Calculated properties

We ran LAK ΔSCF on r2SCAN geometries on an O atom (bonded to 3 Al at 1.80 to 1.82 Å; 5.2 Å from the defect's centre; 3.8 Å into the amorphous Al2O3 from the electrode's outer plane) at an O vacancy (2.0 Å into the amorphous Al2O3 from the electrode's outer plane) in a stack of amorphous Al2O3 between TaN(001) electrodes with 4.8 more O per nm² (remark: atoms' shifts narrowly missed their lab check; one small model of the interface; the stack has a lower, rebuilt form; includes a wider rearrangement of the stack; the shift's zero is unsure by a few tenths of an eV) and found that its core-level O 1s binding-energy shift (relative to the mean line 3 to 5.5 Å from the metal in the amorphous Al2O3 without the defect) is 0.43 eV.

When an O atom (bonded to 2 Hf at 1.90 to 1.99 Å with an angle of 116°; 3.6 Å from the defect's centre; 0.2 Å into the monoclinic HfO2 from the interface) at Y on Hf's site (charge -1; 0.9 Å into the monoclinic HfO2 from the interface) in a stack of (001)-oriented monoclinic HfO2 on amorphous SiO2 is calculated with HSE06 ΔSCF (remark: atoms' shifts narrowly missed their lab check; one small model of the interface), the core-level O 1s binding-energy shift (relative to the same atom without the defect) is -0.54 eV.

When an O atom (neighbours Zn at 2.06 Å (which has 4 O), In at 2.14 Å (6 O), In at 2.28 Å (6 O), In at 2.28 Å (6 O); 2.49 Å from the defect) at interstitial H (charge -1; as H on metal; nearest metals Zn at 1.7 Å, In at 1.9 Å, In at 2.7 Å, In at 3.1 Å and In at 3.2 Å) in amorphous In-Zn oxide (In:Zn = 2:1) is calculated with LAK ΔSCF on r2SCAN geometries (remark: not checked against measurements; a learned potential made the glass; usually not the lowest form at this charge; without the cell's charged background, about 0.2 eV higher per unit of positive charge), the core-level O 1s binding-energy shift (relative to its element's mean in the defect-free film) is -0.73 eV.

When an O atom (neighbours Ga at 1.77 Å (which has 4 O), Ga at 1.78 Å (4 O); 1.89 Å from the defect) at an O vacancy (charge +2; the missing O was bonded to 3 Ga; nearest metals Ga at 2.4 Å, Ga at 2.7 Å, Ga at 2.8 Å, Ga at 3.0 Å and Ga at 3.0 Å) in Ga2O3 in the amorphous state is calculated with r2SCAN ΔSCF (remark: not checked against measurements; a learned potential made the glass; without the cell's charged background, about 0.2 eV higher per unit of positive charge), the core-level O 1s binding-energy shift (relative to its element's mean in the defect-free film) is -1.15 eV.

We ran PBEsol ΔSCF on r2SCAN geometries on a substitutional F impurity at the O site next to a substitutional La impurity at the Al site in alpha-Al2O3 (charge -1, atom: O with 3 Al at 1.83 to 1.86 Å, 1 F at 2.22 Å and 1 La at 2.59 Å, 2.2 Å from the defect) (remark: such values missed their lab check) and found that its core-level O 1s binding-energy shift (relative to the perfect crystal) is -1.26 eV.

When an O atom (bonded to C, and to 2 W of the surface) of intact adsorbed CF3COOH on W(110) (clean surface) (at a coverage of 0.88/nm²) is calculated with RPBE ΔSCF on r2SCAN+rVV10 geometries (remark: not checked against measurements), the core-level O 1s binding-energy shift (relative to O bonded to C in gaseous CF3COOH, after adding the adsorbate-free surface's work function) is -2.86 eV.

We ran LAK ΔSCF on r2SCAN geometries on an O atom (neighbours Ga at 1.87 Å (which has 5 O), Ga at 1.89 Å (6 O), Ga at 1.99 Å (4 O); 3.58 Å from the defect) at interstitial H (charge -1; as H on metal; nearest metals Ga at 1.6 Å, Zn at 2.0 Å, Ga at 3.1 Å, Zn at 3.1 Å and Zn at 3.2 Å) in amorphous gallium-zinc oxide (5:1 Ga:Zn) (remark: not checked against measurements; a learned potential made the glass; usually not the lowest form at this charge; includes a lasting rearrangement of the glass; without the cell's charged background, about 0.2 eV higher per unit of positive charge) and found that its core-level O 1s binding-energy shift (relative to its element's mean in the defect-free film) is -0.71 eV.

When an O atom (neighbours Ga at 1.83 Å (which has 4 O), Zn at 1.97 Å (4 O), Zn at 2.07 Å (4 O), Zn at 2.31 Å (4 O)) in amorphous Ga-Zn oxide (Ga:Zn = 1:1) (defect-free, quenched sample 3) is calculated with r2SCAN ΔSCF (remark: not checked against measurements; a learned potential made the glass), the core-level O 1s binding-energy shift (relative to its element's mean in the defect-free film) is -0.25 eV.

When an O atom (of a hydroxyl; neighbours Zn at 1.93 Å (which has 4 O), Zn at 2.00 Å (5 O); H at 0.962 Å; 0.96 Å from the defect) at interstitial H (charge -1; as a hydroxyl; nearest metals Zn at 2.4 Å, Zn at 2.5 Å, In at 2.9 Å, Zn at 3.0 Å and In at 3.1 Å) in amorphous indium-zinc oxide (1:2 In:Zn) is calculated with HSE06 ΔSCF on r2SCAN geometries (remark: a learned potential made the glass; it may ionize in a larger cell; metals trap two of the electrons, and in HSE06 such forms are almost never as stable as charge +1; includes a lasting rearrangement of the glass; without the cell's charged background, about 0.2 eV higher per unit of positive charge), the core-level O 1s binding-energy shift (relative to its element's mean in the defect-free film) is 1.37 eV.

When an O atom (bonded to 2 Si at 1.60 to 1.61 Å with an angle of 150°; 2.4 Å from the defect's centre; 6.4 Å into the amorphous SiO2 from the other interface) at an O vacancy (charge 0; 5.9 Å into the amorphous SiO2 from the interface) in a stack of amorphous Al2O3 on amorphous SiO2 is calculated with r2SCAN ΔSCF on HSE06 geometries (remark: atoms' shifts narrowly missed their lab check; one small model of the interface), the core-level O 1s binding-energy shift (relative to the same atom without the defect) is -0.27 eV.

We ran HSE06 ΔSCF on an O atom (bonded to 1 H at 0.97 Å, 1 Ga at 1.83 Å and 1 In at 2.23 Å; bonded to the added H; 2.0 Å into the amorphous InGaZnO4 from the interface) at an O vacancy with added H (charge +3; 2.4 Å into the amorphous InGaZnO4 from the interface) in a stack of amorphous InGaZnO4 with an amorphous SiO2 overlayer (model #2) (remark: atoms' shifts narrowly missed their lab check; one small model of the interface; includes a wider rearrangement of the stack; an unsure alignment; atoms move off their sites; the passivant doesn't stay bonded at the defect) and found that its core-level O 1s binding-energy shift (relative to the same atom without the defect) is 1.97 eV.

We ran PBEsol ΔSCF on r2SCAN geometries on a substitutional F impurity at the O site next to a substitutional Ga impurity at the Mg site in MgO (charge 0, atom: O with 1 Ga at 2.10 Å and 5 Mg at 2.11 to 2.14 Å, 2.1 Å from the defect) (remark: such values missed their lab check) and found that its core-level O 1s binding-energy shift (relative to the perfect crystal) is -0.03 eV.

When an O atom (neighbours In at 2.15 Å (which has 5 O), In at 2.15 Å (6 O), In at 2.15 Å (5 O)) in amorphous In-Ga oxide (In:Ga = 1:1) (defect-free, quenched sample 6) is calculated with r2SCAN ΔSCF (remark: not checked against measurements; a learned potential made the glass), the core-level O 1s binding-energy shift (relative to its element's mean in the defect-free film) is -0.35 eV.

When an O atom (neighbours Ga at 1.86 Å (which has 4 O), Zn at 1.94 Å (4 O), Zn at 2.01 Å (4 O), In at 2.32 Å (6 O)) in amorphous In-Ga-Zn-O (In:Ga:Zn = 1:1:2) (quenched, defect-free, sample ID 7) is calculated with LAK ΔSCF on r2SCAN geometries (remark: not checked against measurements; a learned potential made the glass), the core-level O 1s binding-energy shift (relative to its element's mean in the defect-free film) is 0.40 eV.

When an O atom (neighbours Ga at 1.85 Å (which has 4 O), Zn at 1.91 Å (4 O), In at 2.18 Å (6 O)) in amorphous In-Ga-Zn oxide (In:Ga:Zn = 1:2:1) (defect-free, quenched sample 8) is calculated with HSE06 ΔSCF on r2SCAN geometries (remark: not checked against measurements; a learned potential made the glass), the core-level O 1s binding-energy shift (relative to its element's mean in the defect-free film) is -0.10 eV.

When an O atom (bonded to 1 H at 1.00 Å, 1 Ga at 1.84 Å and 1 Zn at 2.02 Å; bonded to the added H; 0.7 Å into the amorphous InGa3Zn2O8 from the interface) at N on O's site with added H (charge +4; spin moment 2 μB; 0.4 Å into the amorphous InGa3Zn2O8 from the interface) in a stack of a-Al2O3-coated a-InGa3Zn2O8 is calculated with HSE06 ΔSCF (remark: atoms' shifts narrowly missed their lab check; one small model of the interface; the mean of any spin-split line; includes a wider rearrangement of the stack; an unsure alignment), the core-level O 1s binding-energy shift (relative to the mean line inside the amorphous InGa3Zn2O8 without the defect) is 1.82 eV.

We ran HSE06 ΔSCF on r2SCAN+rVV10 geometries on an O atom (bonded to C and Si, and to Hf of the surface) of intact adsorbed SiMe3(OMe) on clean (-111)-oriented monoclinic HfO2 surface (at a coverage of 0.76/nm²) (remark: not checked against measurements) and found that its core-level O 1s binding-energy shift (relative to O bonded to C and Si in gaseous SiMe3(OMe)) is 0.72 eV.

When a substitutional Al impurity at the La site next to the La vacancy in hexagonal La2O3 (space group P-3m1, #164) (charge -3, atom: O with 1 Al at 1.78 Å and 3 La at 2.45 to 3.06 Å, 1.8 Å from the defect) is calculated with r2SCAN ΔSCF (remark: such values missed their lab check), the core-level O 1s binding-energy shift (relative to the same site in the perfect crystal) is -0.14 eV, the core-level O 1s binding-energy shift (relative to the mean over O's sites in the perfect crystal) is 0.00 eV, the initial-state part of the O 1s shift (relative to the same site in the perfect crystal) is -0.51 eV and the final-state (screening) part of the O 1s shift (relative to the same site in the perfect crystal) is 0.37 eV.

When an O atom (of a hydroxyl; neighbours Zn at 2.07 Å (which has 4 O), In at 2.18 Å (6 O), In at 2.38 Å (5 O); H at 0.972 Å; 0.97 Å from the defect) at interstitial H (charge -1; as a hydroxyl; nearest metals Zn at 2.5 Å, In at 2.5 Å, Zn at 2.5 Å, Zn at 2.6 Å and In at 2.7 Å) in amorphous In-Ga-Zn-O (In:Ga:Zn = 2:1:3) is calculated with LAK ΔSCF on r2SCAN geometries (remark: a learned potential made the glass; it may ionize in a larger cell; metals trap two of the electrons, and in HSE06 such forms are almost never as stable as charge +1; without the cell's charged background, about 0.2 eV higher per unit of positive charge), the core-level O 1s binding-energy shift (relative to its element's mean in the defect-free film) is 1.55 eV.

We ran HSE06 ΔSCF on r2SCAN+rVV10 geometries on an O atom (bonded to H and C, and to Si of the surface) of intact adsorbed EtOH on beta-Si3N4 (10-10) (clean surface) (at a coverage of 0.76/nm²) (remark: not checked against measurements; a bond of the surface opens) and found that its core-level O 1s binding-energy shift (relative to O bonded to H and C in gaseous EtOH) is 3.02 eV.

When an O atom (neighbours Ga at 1.93 Å (which has 5 O), In at 2.16 Å (5 O), In at 2.20 Å (6 O), In at 2.25 Å (5 O); 2.39 Å from the defect) at an O vacancy holding one H (charge +1; as H on metal; the missing O was bonded to 2 In and 2 Ga; nearest metals Ga at 2.0 Å, In at 2.0 Å, In at 2.2 Å, Ga at 2.5 Å and Ga at 3.7 Å) in amorphous In-Ga oxide (In:Ga = 2:1) is calculated with r2SCAN ΔSCF (remark: not checked against measurements; a learned potential made the glass; without the cell's charged background, about 0.2 eV higher per unit of positive charge), the core-level O 1s binding-energy shift (relative to its element's mean in the defect-free film) is 0.45 eV.

When a substitutional Si impurity at the Al site next to the La vacancy in rhombohedral perovskite LaAlO3 (charge -2, atom: O with 1 Si at 1.79 Å, 1 Al at 1.96 Å and 3 La at 2.52 to 2.75 Å, 1.8 Å from the defect) is calculated with PBEsol ΔSCF on r2SCAN geometries (remark: such values missed their lab check), the core-level O 1s binding-energy shift (relative to the perfect crystal) is 0.05 eV.

When a random atom in amorphous indium-zinc oxide (1:3 In:Zn) (defects: none) is calculated with r2SCAN ΔSCF (remark: not checked against measurements; a learned potential made the glass), the core-level O 1s binding-energy shift (relative to its element's mean in the defect-free film, mean over the 22 sites where it's bonded to 1 In and 3 Zn) is 0.11 eV, the core-level O 1s binding-energy shift (relative to its element's mean in the defect-free film, mean over the 9 sites where it's bonded to 4 Zn) is 0.17 eV, the core-level Zn 2p binding-energy shift (relative to its element's mean in the defect-free film, mean over 14 sites) is -0.02 eV, the core-level Zn 2p binding-energy shift (relative to its element's mean in the defect-free film, lowest of 14 sites) is -0.40 eV, the core-level Zn 2p binding-energy shift (relative to its element's mean in the defect-free film, highest of 14 sites) is 0.62 eV and the scatter (1σ) of the core-level Zn 2p binding-energy shift (over 14 sites) is 0.26 eV.

When an O atom (in Cl2MoO2; bonded to Mo) of reacted MoO2Cl2 (inserted into a surface Ge-Ge bond) on H/Ge(100)-(2×1) (1 ML, one H per dimer atom) (at a coverage of 0.78/nm²) is calculated with r2SCAN ΔSCF on r2SCAN+rVV10 geometries (remark: not checked against measurements; other products may be lower; less sure, as electrons probably drifted into a level that the hole pulls down), the core-level O 1s binding-energy shift (relative to O bonded to Mo in gaseous MoO2Cl2) is -2.86 eV and the final-state (screening) part of the O 1s shift (relative to O bonded to Mo in gaseous MoO2Cl2) is -2.37 eV.

When an O atom (in ClMoO2; bonded to Mo, and to Ti of the surface) of the adsorbed product of the step O-H* + MoO2Cl2 → O-MoO2Cl* + HCl on hydroxylated anatase TiO2(001) surface (4.7 terminal OH/nm²) (at a coverage of 0.78/nm²) is calculated with HSE06 ΔSCF on r2SCAN+rVV10 geometries (remark: not checked against measurements; the real surface's full reconstruction is left out; the product may have lower forms), the core-level O 1s binding-energy shift (relative to O bonded to Mo in gaseous MoO2Cl2) is -1.90 eV.

When an O atom (bonded to 2 Si at 1.61 to 1.62 Å with an angle of 124°; 3.4 Å from the defect's centre; 5.8 Å into the amorphous SiO2 from the interface) at an O vacancy (charge 0; 2.5 Å into the amorphous SiO2 from the interface) in a stack of (111)Si/SiO2 structure is calculated with HSE06 ΔSCF (remark: atoms' shifts narrowly missed their lab check; one small model of the interface), the core-level O 1s binding-energy shift (relative to the same atom without the defect) is 0.06 eV.

When an O atom (bonded to 1 H at 0.97 Å, 1 Si at 1.69 Å and 1 Ga at 1.95 Å; bonded to the added H; 2.9 Å into the amorphous SiO2 from the interface at the N face (000-1) of GaN) at interstitial H (charge +1; 3.4 Å into the amorphous SiO2 from the interface at the N face (000-1) of GaN) in a stack of SiO2/GaN structure with polar interfaces is calculated with r2SCAN ΔSCF on HSE06 geometries (remark: atoms' shifts narrowly missed their lab check; one small model of the interface), the core-level O 1s binding-energy shift (relative to the same atom without the defect) is 3.82 eV.

We ran r2SCAN ΔSCF on HSE06 geometries on an O atom (bonded to 3 Al at 1.79 to 1.85 Å; 2.6 Å from the defect's centre; 3.0 Å into the amorphous Al2O3 from the interface) at an O vacancy (charge +2; 2.1 Å into the amorphous Al2O3 from the interface) in a stack of a-Al2O3-coated a-In3GaZn2O8 (remark: atoms' shifts narrowly missed their lab check; one small model of the interface; includes a wider rearrangement of the stack; atoms move off their sites) and found that its core-level O 1s binding-energy shift (relative to the same atom without the defect) is 1.31 eV.

When an O atom (neighbours Ga at 1.86 Å (which has 4 O), Ga at 1.89 Å (4 O), Ga at 1.95 Å (3 O); 3.18 Å from the defect) at an O vacancy (charge 0; the missing O was bonded to 2 Ga and 1 Zn; nearest metals Zn at 1.6 Å, Ga at 1.7 Å, Ga at 2.4 Å, Ga at 3.1 Å and Ga at 3.2 Å) in amorphous gallium-zinc oxide (2:1 Ga:Zn) is calculated with LAK ΔSCF on r2SCAN geometries (remark: not checked against measurements; a learned potential made the glass), the core-level O 1s binding-energy shift (relative to its element's mean in the defect-free film) is 0.08 eV.

When an O atom (bonded to C and Si, and to Ru of the surface; one of 2 alike) of intact adsorbed (3-aminopropyl)triethoxysilane on Ru(0001) (clean surface) (at a coverage of 0.63/nm²) is calculated with PBEsol ΔSCF on r2SCAN+rVV10 geometries (remark: not checked against measurements), the core-level O 1s binding-energy shift (relative to O bonded to C and Si in gaseous APTES, after adding the adsorbate-free surface's work function) is 0.63 eV.

We ran r2SCAN ΔSCF on HSE06 geometries on an O atom (bonded to 1 H at 0.99 Å, 1 Zn at 2.17 Å, 1 In at 2.18 Å and 1 Hf at 2.28 Å; bonded to the added H; 0.5 Å into the amorphous In3GaZn2O8 from the interface) at an O vacancy with added 2 H (charge +2; 0.4 Å into the amorphous In3GaZn2O8 from the interface) in a stack of a-HfO2-coated a-In3GaZn2O8 (remark: atoms' shifts narrowly missed their lab check; one small model of the interface) and found that its core-level O 1s binding-energy shift (relative to the mean line inside the amorphous In3GaZn2O8 without the defect) is 2.08 eV.

When an O atom (bonded to 1 C at 1.44 Å and 1 Si at 1.62 Å with an angle of 122°; 2.6 Å from the defect's centre; 1.0 Å into the amorphous SiO2 from the interface) at a Si dangling bond (backed by three C) (charge 0; spin moment 1 μB; 0.4 Å into the 4H-SiC from the interface) in a stack of SiO2 on 4H-SiC(1-100) is calculated with HSE06 ΔSCF (remark: atoms' shifts narrowly missed their lab check; one small model of the interface; the mean of any spin-split line), the core-level O 1s binding-energy shift (relative to the same atom without the defect) is -0.11 eV.